DFT-r2SCAN run on In₂NiCo in P4/mmm, +2% biaxial strain in the (100) plane finished: total magnetic moment per atom = 0.32 μB per atom